Simulation summary

trigonal zirconium manganese telluride (ZrMnTe$_4$) (P$\bar{3}$m1) by r²SCAN+rVV10 → magnetic moment per atom 0.50 μ_B/atom